Calculated properties

| Crystal | Symmetry | Case | Method | Remark | Result |
|---|---|---|---|---|---|
| TaSi2 | P6222, No. 180 | Ge dopant on a Si site | DFT (PBEsol) | not checked against measurements | relative formation energy of Ge (most stable site = 0) under extreme Ta-rich conditions, at which a native defect forms at no energy cost 0.00 eV; relative formation energy of Ge (most stable site = 0) under extreme Si-rich conditions, at which a native defect forms at no energy cost 0.00 eV; defect formation energy relative to the lowest-energy Ge site, with chemical potentials halfway between their extremes 0.00 eV |
| Al3Sc | Pm-3m, No. 221 | Ge dopant on a Sc site | DFT (PBEsol) | not checked against measurements | relative formation energy of Ge (most stable site = 0) under extreme Al-rich conditions, at which a native defect forms at no energy cost 0.29 eV; relative formation energy of Ge (most stable site = 0) under extreme Sc-rich conditions, at which a native defect forms at no energy cost 3.67 eV; defect formation energy relative to the lowest-energy Ge site, with chemical potentials halfway between their extremes 1.98 eV |
| RhSi | Pnma, No. 62 | Ge dopant on a Rh site | DFT (r2SCAN) | not checked against measurements | relative formation energy of Ge (most stable site = 0) under extreme Rh-rich conditions, at which a native defect forms at no energy cost 6.00 eV; relative formation energy of Ge (most stable site = 0) under extreme Si-rich conditions, at which a native defect forms at no energy cost 0.00 eV; defect formation energy relative to the lowest-energy Ge site, with chemical potentials halfway between their extremes 2.90 eV |
| NbSi2 | P6222, No. 180 | Ge dopant on a Nb site | DFT (r2SCAN) | not checked against measurements | relative formation energy of Ge (most stable site = 0) under extreme Nb-rich conditions, at which a native defect forms at no energy cost 6.85 eV; relative formation energy of Ge (most stable site = 0) under extreme Si-rich conditions, at which a native defect forms at no energy cost 0.03 eV; defect formation energy relative to the lowest-energy Ge site, with chemical potentials halfway between their extremes 3.44 eV |
| TiSi2 | Fddd, No. 70 | Ge dopant on a Ti site, lattice parameters ordered a < b < c | DFT (r2SCAN) | not checked against measurements | relative formation energy of Ge (most stable site = 0) under extreme Ti-rich conditions, at which a native defect forms at no energy cost 5.47 eV; relative formation energy of Ge (most stable site = 0) under extreme Si-rich conditions, at which a native defect forms at no energy cost 0.00 eV; defect formation energy relative to the lowest-energy Ge site, with chemical potentials halfway between their extremes 2.73 eV |
| CuAl2 | I4/mcm, No. 140 | Ge dopant on an Al site | DFT (r2SCAN) | not checked against measurements | relative formation energy of Ge (most stable site = 0) under extreme Cu-rich conditions, at which a native defect forms at no energy cost 0.00 eV; relative formation energy of Ge (most stable site = 0) under extreme Al-rich conditions, at which a native defect forms at no energy cost 0.09 eV; defect formation energy relative to the lowest-energy Ge site, with chemical potentials halfway between their extremes 0.00 eV |
| CoSi | P213 | Ge on Co's site | DFT (r2SCAN) | not checked against measurements; may not be converged with the cell's size | relative formation energy of Ge (most stable site = 0) under extreme Co-rich conditions, at which a native defect forms at no energy cost 4.83 eV; relative formation energy of Ge (most stable site = 0) under extreme Si-rich conditions, at which a native defect forms at no energy cost 1.47 eV; defect formation energy relative to the lowest-energy Ge site, with chemical potentials halfway between their extremes 3.15 eV |
| CoSi2 | Fm-3m, No. 225 | interstitial Ge atom | DFT (PBEsol) | not checked against measurements | relative formation energy of Ge (most stable site = 0) under extreme Co-rich conditions, at which a native defect forms at no energy cost 3.16 eV; relative formation energy of Ge (most stable site = 0) under extreme Si-rich conditions, at which a native defect forms at no energy cost 2.93 eV; defect formation energy relative to the lowest-energy Ge site, with chemical potentials halfway between their extremes 2.94 eV |